* Si(100)-(2×1) with the dangling bond of each dimer atom saturated by H, band of the antisymmetric deformation of CH3 bonded to Al (4 modes per cell) at the reacting site after the step Si-H* + AlMe3 → Si-AlMe2* + CH4, 1.2 nm² surface cell: GGA-PBEsol (remark: not checked against measurements; the product may have lower forms) infrared intensity (per cell, field normal to the surface) 5.3 km/mol
* amorphous SiO2 with 4.1 OH per nm², band of the bend of OH bonded to Si (mixed with the antisymmetric Si-O stretch of OH bonded to Si; motion of the slab's own bonds; the 2nd highest in wavenumber of 4 such; one mode per cell) at the reacting site before the step O-H* + HfCl4 → O-HfCl3* + HCl, 1.5 nm² cell: rev-vdW-DF2 (remark: not checked against measurements; one small patch, and a learned potential made the glass) infrared intensity (per cell, field normal to the surface) 9.6 km/mol